DFT results

At the HSE06 level, N2V2WZr in #51 shows a computed electronic band gap of 0.00 eV.
According to r²SCAN, a substitutional Pb impurity at the Sc site (site 2 of 3) in Al2InN6Sc3 in #6 (substituted fraction x = 1/12) has an a of 5.398 Å, a cell parameter along the b axis of 3.119 Å, a length of lattice vector c of 7.676 Å, a mean dopant-site bond length (CN = 6) of 2.393 Å and a relative change in volume per atom of 1.863 %.
According to r2SCAN+rVV10, Fe2Pd2Ni5 in C2/m has a net magnetization of 1.15 μB per atom.
According to PBEsol, YGaAlN3 in Imm2 has an a of 3.334 Å, a cell parameter along the b axis of 3.328 Å, a length of lattice vector c of 14.03 Å, a mass density of 4.855 g/cm^3, an average nearest-neighbour interatomic distance of 1.995 Å and an average bond length from Y to its 4 closest atoms of 2.203 Å.
At the r²SCAN level, the (11-20) surface of Li6NCl3 in P-3m1 (3.6 Å film) shows an ionization potential of 3.18 eV.
According to PET-OMat-S (machine-learned potential), AlCo2Ru2Ti3 in #12 has an energy relative to the composition-weighted average of Ti3Ru4Al and Ti3Co4Al in their I4/mmm forms of 3.040 meV per atom.
According to PBEsol, a neutral vacancy on the Cu sublattice in Ba2CuF6 in #64 (36-atom supercell, elemental reference states) has a formation energy of 2.77 eV.
At the PET-OMat-S (machine-learned potential) level, trirutile-type NiO6Sb2 shows an average volume per atom of 11.6 Å³/atom.
According to PET-OMAD-S (machine-learned potential), Br6CaKNaSr in #146 has a K_0 of 20 GPa.
According to vdW-DF2, a Cd2HgS3(010) slab in #36 (slab thickness = 3.6 Å) (remark: doubtful: it includes the strain energy of another functional's geometry) has a surface energy γ of 0.33 J m-2.
According to PBEsol, a F4KMn(010) slab in #14 (slab thickness = 7.7 Å) has a computed electronic band gap of 1.39 eV.
At the r2SCAN+rVV10 level, a substitutional Sb impurity at the Sn site (site 2 of 3) in Ir5Sn7 in #107 (substituted fraction x = 1/21) shows an average DOS within approximately ±0.4 eV of the Fermi level of 0.327 states/eV per atom.
At the rVV10 level, a neutral vacancy on the vanadium sublattice (7-fold site) in O7V3 in #59 (40-atom supercell, V-rich conditions) shows a formation energy of 9.26 eV.
According to r²SCAN, RbTe in #189 has an a of 10.01 Å and a length of lattice vector c of 6.679 Å.
At the r²SCAN level, a substitutional Mo impurity at the Fe site in AuFeZn in #129 (substituted fraction x = 1/8) (remark: doubtful) shows a net μ_spin per cell of 19 Bohr magnetons.
According to MACE-MPA-0+D3(BJ) (machine-learned potential), Ga6SeTe5 in #8 has a formation energy per atom of -0.36 eV/atom.
According to LAK, a substitutional vanadium impurity at the Si site in 3C-CSi in #216 (6.25% V substitution) has a net μ_spin per cell of 1 Bohr magnetons and a maximum atom-resolved spin moment of 0.999 Bohr magnetons.
At the PET-OMat-S (machine-learned potential) level, the (010) surface of CaGa4 in C2/m (9.1 Å film) (remark: doubtful) shows a surface energy γ of 0.79 J m-2.
At the r2SCAN+SOC level, a neutral La-on-Zn antisite in La3ZnO in Imma (30-atom cell, from the pure elements) (remark: doubtful: it includes the strain energy of another functional's geometry) shows a formation energy of 1.08 eV.
According to PBEsol+D3(BJ), a substitutional Cs impurity at the K site (site 2 of 2) in Cl6K2NaSb in #146 (substituted fraction x = 1/8) has a substitution energy E_sub of -0.40 eV.
At the PET-OMat-S (machine-learned potential) level, a FeRhS4(010) slab in #14 (slab thickness = 5.5 Å) shows a surface energy γ of 0.60 J m-2.
At the r²SCAN level, a neutral Ni vacancy (12-fold site) in VNi5In in P4/mmm (28-atom cell) shows a mean outward relaxation of the nearest neighbours around the defect of -0.042 Å and a largest atomic shift in the host crystal of 0.043 Å.
At the r²SCAN level, an AuBaSc(100) slab in #129 (slab thickness = 9.6 Å) shows an average nearest-neighbour interatomic distance of 2.876 Å, a film thickness measured between the outermost atomic centers of 7.765 Å and a shortest interatomic distance d_min of 2.653 Å.
At the HSE06 level, a neutral vacancy on the Co sublattice in CoPt4 in #139 (periodic cell with 25 atoms) shows an average DOS within approximately ±0.4 eV of the Fermi level of 0.636 states/eV per atom, a spin polarisation near the Fermi level of -19.31 %, a net μ_spin per cell of 14.49 Bohr magnetons and a maximum atom-resolved spin moment of 2.400 Bohr magnetons.
At the LDA level, Fe2GaMn in #71 shows a computed electronic band gap of 0.00 eV.
At the TASK level, a GdRbTe4(100) slab in #125 (slab thickness = 13.5 Å) shows a net magnetization of 1.17 μB per atom.
At the PBEsol level, a film, in (11-20) orientation, of LaSi3Ta (ca. 9 Å thick, in the ordered crystal's own setting) shows an average DOS within approximately ±0.2 eV of the Fermi level of 0.710 states/eV per atom.
At the r2SCAN-L level, AsGe16P15Ru4 in #1 shows a computed maximum bandgap in the neighbourhood of the Fermi energy of 1.127 eV and a computed highest occupied to lowest unoccupied eigenvalue gap of 1.127 eV.
According to PBEsol, a substitutional Pt impurity at the Pd site in La2PbPd2 in #127 (substituted fraction x = 1/12) has an average DOS within approximately ±0.4 eV of the Fermi level of 0.598 states/eV per atom.
At the PET-MAD-S 1.6+D3(BJ) (machine-learned potential) level, a CCs(010) slab in #62 (slab thickness = 9.8 Å) (remark: doubtful: the cells may differ in a second way, such as a distortion that only some of them made, so their differences needn't come from the stated change) shows a surface energy γ of 0.29 J m-2.
At the HSE03 level, AgAuK2S2 in #12 shows a computed direct band gap of 3.130 eV.
According to HSE06, a substitutional Ta impurity at the Pd site in pyrite-type N2Pd (substituted fraction x = 1/16) (remark: doubtful: it includes the strain energy of another functional's geometry) has a substitution energy E_sub of -0.21 eV.